Calculated properties

With PET-OMat-S (machine-learned potential), we obtain for a v_Ti⁰ center in TiPdNiAl in F-43m (32-atom cell, chemical potentials of the pure elements) a formation energy of 1.30 eV. With DFT-LDA, we obtain for a v_Nb⁰ center (site 1 of 2) in alpha-niobium(IV) oxide in I41/a (O-rich environment, 48 atoms per supercell) (remark: doubtful: it includes the strain energy of another functional's geometry) a formation energy of -4.86 eV. Calculations on a Rh_Ga⁰ center (site 3 of 3) in Sr2Rh3CuGa4 in P-4m2 (30-atom cell, chemical potentials of the pure elements) with HSE (remark: doubtful: it includes the strain energy of another functional's geometry) yield a formation energy of 1.39 eV. With HSE, we obtain for an Al_Zr⁰ center in Zr2Al2Si2C5 in R-3m (33-atom cell, chemical potentials of the pure elements) (remark: doubtful: it includes the strain energy of another functional's geometry) a formation energy of 2.65 eV. With MS1, we obtain for a neutral Te vacancy (site 3 of 3) in Hg4ZnSe2Te3 in Cm (30-atom cell, from the pure elements) (remark: doubtful: it includes the strain energy of another functional's geometry) a formation energy of 1.71 eV. With r²SCAN, we obtain for a Ti_i⁰ center in dititanium nitride in P-3m1 (N-rich environment, 27 atoms per supercell) (remark: doubtful) a formation energy of 7.10 eV. Calculations on a neutral Zn-on-Al antisite (13-fold site) in FeZn2Al6 in P-62m (27-atom cell, from the pure elements) with GGA-PBEsol yield a formation energy of 0.26 eV. With HSE, we obtain for a neutral Sc-on-Mg antisite in MgScTiS4 in Imma (28-atom cell, from the pure elements) (remark: doubtful: it includes the strain energy of another functional's geometry) a formation energy of -0.48 eV. With SevenNet-0 (machine-learned potential), we obtain for a v_Al⁰ center (site 6 of 9) in Ni2Ag2Cu2Al9 in P3m1 (45-atom cell, chemical potentials of the pure elements) a formation energy of 1.25 eV. Calculations on an In_Ba⁰ center in BaZnIn3 in I4mm (25-atom cell, chemical potentials of the pure elements) with r²SCAN yield a formation energy of 2.96 eV. With r²SCAN, we obtain for a neutral Ti-on-V antisite in Ti2VO6 in P42/mnm (36-atom cell, from the pure elements) (remark: doubtful: it includes the strain energy of another functional's geometry) a formation energy of -2.42 eV. Calculations on a neutral Ta-on-Fe antisite in TaFe4In in F-43m (24-atom cell, from the pure elements) with PET-OMat-S (machine-learned potential) yield a formation energy of 0.96 eV.